We ran r²SCAN on a Zn atom (bonded to 5 O; 3.87 Å from the defect) at an O vacancy holding one H (charge -1; as H on metal; the missing O was bonded to 1 In, 1 Ga and 2 Zn; nearest metals Zn at 1.9 Å, Ga at 1.9 Å, In at 2.3 Å, Zn at 2.4 Å and Ga at 3.5 Å) in amorphous InGaZnO4 with a low mass density of 5.53 g cm⁻³ (remark: such values missed their lab check; a learned potential made the glass; it may ionize in a larger cell; metals trap two of the electrons, and in HSE06 such forms are almost never as stable as charge +1) and found that its quadrupole coupling C_Q of ⁶⁷Zn is -30.4 MHz and its field-gradient asymmetry η is 0.88.